Calculated properties

Within B3LYP, zinc-blende ZnSe [F-43m] is found to have an elastic constant C33 of 81.1 GPa, an elastic constant C44 of 39.4 GPa and an elastic constant C66 of 39.4 GPa. In experiments on ZnSe (F-43m), the C44 is 40.6 GPa (298 K).
AlB2-type ScB2 [P6/mmm] was studied in PBE0, where its elastic constant C33 equals 413 GPa, its elastic constant C44 equals 197 GPa and its elastic constant C66 equals 238 GPa.